DFT results

At the rev-vdW-DF2 level, the dissociation of adsorbed CH2C(O)CHC(CH)O into adsorbed CH2C(O)CHC(C)O and H on Mo(321) shows a dTS(C-H), breaking bond of 1.50 Å, an absolute value of the transition-state imaginary frequency, frozen slab of 969 cm⁻¹, a q_ads(TS), net Bader charge of -2.49 e and a ZPE correction to the forward barrier of -0.11 eV.

At the B3LYP-D4/C-PCM level, the cleavage of the Ti–O bond by aqueous F⁻ in the Ti(OH)2F-OTi(OH)3 cluster model of TiO2 (with 3 extra explicit water molecules and 1 M etchant, route where the new group first attaches to the metal) (remark: this method missed its lab check; the metal has fewer neighbors than in many solids, so may react far more easily than its film; the metal may hold too few waters; ωB97M-V's barriers on metals are below measured ones; forms with a further bridge, which can be much lower, were left out) shows a ΔG(lower → upper point) at T = 25 °C using the barrier-determining pair from ωB97M-V of 48.5 kJ/mol.

According to LAK on r2SCAN geometries, a Ga atom (bonded to 5 O; to 4 O without the defect; 4.00 Å from the defect) at an O vacancy (charge +2; the missing O was bonded to 1 In and 3 Zn; nearest metals In at 1.6 Å, Zn at 2.5 Å, Zn at 2.5 Å, Zn at 2.7 Å and Ga at 3.0 Å) in amorphous In-Ga-Zn-O (In:Ga:Zn = 1:1:4) (remark: such values missed their lab check; a learned potential made the glass) has a ⁷¹Ga C_Q of 13.6 MHz.

At the r2SCAN+rVV10 level, H2S on AlN(0001), top Al atoms three-quarters OH-terminated and one-quarter H2O-terminated (intact molecule, surface coverage 1.00 nm^-2) (remark: the slab has an unscreened polarization field; the surface is metastable, as it has a lower form) shows a shortest S-H···O hydrogen bond length, from adsorbate H to acceptor O of 1.95 Å and a largest adsorption-induced change in S-H bond length of 0.019 Å.

At the LC-ωPBE-D3(BJ)/SMD//B3LYP-D4 level, the aqueous cleavage of the Si-H bond of Si(SiH3)2(OH)-H (a cluster model of silicon) by OH⁻ (3 further explicit waters, etchant at 1 mol/L, associative path) (remark: this method missed its lab check) shows an activation free energy at 25 °C (largest rise from the reactants or any earlier minimum) of 56.0 kJ/mol and a decadic logarithm of the Eyring–Polanyi rate per bond in s⁻¹ at 25 °C with etchant at 1 mol dm⁻³ of 3.0.

At the r2SCAN+rVV10 level, wurtzite Al0.75Sc0.25N with zirconium substituted on 6.25% of cation sites and a compensating cation-vacancy concentration of 2.08% of cation sites ((0001) film, in-plane biaxial strain -2%, a single quasi-random Al32Sc12Zr3N48 configuration) shows a theoretical density of 3.610 g/cm^3, an effective polar-mode frequency perpendicular to the c-axis of 624 cm⁻¹ and an effective IR-active phonon frequency for E ∥ c of 476 cm⁻¹.

At the ωB97M-V/SMD//B3LYP-D4 with 12 explicit outer waters level, [Co(C2H3O2)(H2O)5]⁺(aq) + C2H3O2⁻(aq) ⇌ [Co(C2H3O2)2(H2O)4](aq) + H2O (ligand, in any protonation state: acetate) (remark: this method missed its lab check; the method's mean absolute error on like measurements is 1.8 log units) shows a binding constant expressed as log10 K at 25 °C of 2.1 and a standard-state reaction Gibbs free energy (25 °C) of -11.8 kJ/mol.

At the hybrid DFT (HSE06) level, a C vacancy complexed with a F atom occupying a C lattice site in 4H-SiC (4H polytype, charge +2, spin 1/2, on the quasi-cubic site of C and the quasi-cubic site of C, about C1 symmetry, nucleus: Si with 2 C at 2.01 to 2.04 Å and 3 Si at 2.35 to 2.65 Å, 2.65 Å from the atom with the most spin) (remark: the isotropic part lacks core polarization) shows a weakest principal silicon-29 hyperfine coupling of 73.1 MHz, a median-magnitude eigenvalue of A(²⁹Si) of 95.2 MHz and a largest-magnitude principal value of the ²⁹Si hyperfine tensor of 107 MHz.